Simulation summary

Q: What does HSE06+D3 give for aluminum oxide hydroxide (AlO(OH)) (space group R3m)?
A: The calculated band gap is 8.03 eV.